Compound & Space group & System & Theory & Remark & Result & expt. \\
\hline
rock-salt TiN & - & - & r²SCAN & - & lattice constant a 4.240 Å; density 5.393 g/cm³; mean distance to the nearest neighbour 2.120 Å; mean distance from Ti to its 6 nearest neighbours 2.120 Å & a = 4.24 Å, density 5.4 g/cm³ (cubic, 293 K) \\
half-Heusler LiAlGe & - & constrained to the LiAlSi lattice & revTPSS & - & density of states within about 0.2 eV of the Fermi level 0.037 states/eV per atom & - \\
monoclinic ZnCdHgAsI$_3$ & Pm, No. 6 & - & r²SCAN+D3(BJ) & - & mean electron mass 0.17 electron masses & - \\
hexagonal NiSn & P6$_3$/mmc, No. 194 & +1.5% strain applied along the [0001] axis & HSEsol & without LO-TO splitting & top optical phonon 262 cm⁻¹ & - \\
orthorhombic Zr$_3$Ga$_5$ & Pmmm, No. 47 & constrained to the Ti$_3$Ga$_5$ lattice & HSE06 & - & density of states within about 0.2 eV of the Fermi level 0.321 states/eV per atom & - \\
MgScCuSn & F-43m & - & PBEsol & - & shear modulus (Hill average) 31.23 GPa; Young's modulus (Hill average) 82.29 GPa; elastic constant C11 100.1 GPa; elastic constant C12 62.67 GPa; elastic constant C44 44.02 GPa; Drude plasma energy (mean over directions) 3.696 eV & - \\
tetragonal LiF & I4/mmm, No. 139 & - & HSE06 & - & calculated smallest direct gap 9.483 eV & LiF (rock salt, Fm-3m): band gap 13.7 eV (mostly low-temperature values) \\
tetragonal SrLa$_2$Hg$_3$ & P4/mmm, No. 123 & strained +4.5% in shear between [100] and [001] & r²SCAN & - & density of states within about 0.2 eV of the Fermi level 0.918 states/eV per atom; energy relative to the unstrained cell 4.213 meV/atom; shear stress 1.022 GPa & - \\
rhombohedral ordered InSe$_{0.75}$S$_{0.25}$ & R3m, No. 160 & - & r²SCAN+D3(BJ) & - & volume 28.7 Å³ per atom & - \\
orthorhombic VIr$_3$ & Pmmn, No. 59 & - & vdW-DF3-opt2 & - & density of states within about 0.2 eV of the Fermi level 0.600 states/eV per atom; energy relative to the P63/mmc structure 51.64 meV/atom & - \\
cubic RbTcF$_6$ & Fm-3m, No. 225 & biaxially strained by +1% in the (110) plane & PBEsol & without LO-TO splitting & top optical phonon 658 cm⁻¹ & - \\
orthorhombic CoPdAgIn & Pmmm, No. 47 & - & HISS & - & volume 16.5 Å³ per atom & - \\
rhombohedral InGaAsSb & R3m, No. 160 & - & HISS & - & density of states within about 0.2 eV of the Fermi level 0.021 states/eV per atom & - \\
monoclinic YCuO$_2$ & C2/m, No. 12 & - & HSE06 & - & calculated band gap 3.91 eV & YCuO2 (phase not stated): optical gap 3.5 eV \\
rhombohedral NaCoF$_6$ & R-3, No. 148 & - & BLYP & - & net moment 0.25 μB per atom & - \\
trigonal TiV$_2$SiC$_4$ & P3m1, No. 156 & - & PET-OMAD-S (machine-learned potential) & - & lowest optical phonon at the zone centre (negative if imaginary) 96.16 cm⁻¹ & - \\
rhombohedral Mg$_2$InAl$_3$O$_8$ & R-3m, No. 166 & - & r²SCAN & - & density 4.297 g/cm³; mean distance to the nearest neighbour 1.947 Å; lattice constant a 5.800 Å; lattice constant c 14.82 Å; mean distance from the Mg site to its 4 nearest neighbours 1.983 Å & - \\
tetragonal MgAgZn$_2$ & P4/mmm, No. 123 & constrained to the MgPdZn$_2$ lattice & HISS & - & density of states within about 0.2 eV of the Fermi level 0.239 states/eV per atom; mean Fermi velocity 13.23 10⁵ m/s & - \\
L12 Fe3Pt & Pm-3m & - & r²SCAN & - & net moment 2.33 μB per atom & saturation moment per atom 2.2 μB (Cu3Au (L1_2) type, ordered, extrapolated to 0 K, magnetization) \\
orthorhombic SrGaAlTe$_2$S$_2$ & Pnc2, No. 30 & - & PET-MAD-S 1.6 (machine-learned potential) & - & highest zone-centre vibration of the computed cell 447.1 cm⁻¹; energy of mixing from SrGaAlTe4 and SrGaAlS4 in the P4/nbm structure 53.40 meV/atom & - \\
Ba3GeS4O & R3m & - & mBEEF & - & energy of formation -1.99 eV per atom & - \\
monoclinic Sr$_6$S$_5$Se & C2/m, No. 12 & biaxially strained by +2.25% in the (001) plane & DSH & - & calculated band gap 4.20 eV & - \\
monoclinic Lu$_2$Si$_2$O$_7$ & C2/m, No. 12 & - & r²SCAN & - & highest zone-centre vibration of the computed cell 1107 cm⁻¹ & - \\
tetragonal Ti$_3$Pd$_5$ & P4/mmm, No. 123 & biaxially strained by -1.6% in the (110) plane & HSE06 & doubtful: the k-mesh, or the interpolation on it, may be too coarse & density of states within about 0.2 eV of the Fermi level 0.393 states/eV per atom & - \\